Simulation summary

At the HISS level, a nitrogen dangling bond with three Al neighbours plus an added F atom, near the interface of an Al₂O₃ on Al₀.₂₅Ga₀.₇₅N(0001) stack (1.3 Å deep in Al₀.₂₅Ga₀.₇₅N, interface 2, N-face (0001̄) Al₀.₂₅Ga₀.₇₅N/Al₂O₃) (remark: one site in one model; shallow levels aren't counted; a lower structure may be missing; the passivant doesn't stay bonded at the defect; the defect moves or rebonds away from this site) shows a stable charge state at the VBM of Al₀.₂₅Ga₀.₇₅N of 0.00 e and a thermodynamically stable charge state at EF = E_CBM in Al₀.₂₅Ga₀.₇₅N of -2 e.